Calculated properties

Task: estimate the GGA-PBEsol result for a (100) film of Co3PtPd2 (about 11 Å thick (on the ordered crystal's own axes), with Ir for the outermost Pd).
Answer: D(E) averaged from about 0.2 eV below to about 0.2 eV above EF 1.236 states/eV per atom, spin polarization around the Fermi energy -53.39 % and largest local magnetic moment (spin contribution) 1.998 Bohr magnetons

Q: What does r²SCAN give for the (10-10) facet of intermetallic TaMoFe4 (P-3m1) (8.1 Å thick film) (remark: doubtful)?
A: The D(E) averaged from about 0.2 eV below to about 0.2 eV above EF is 1.016 states/eV per atom, the spin polarization around the Fermi energy is -7.57 % and the largest local magnetic moment (spin contribution) is 2.809 Bohr magnetons.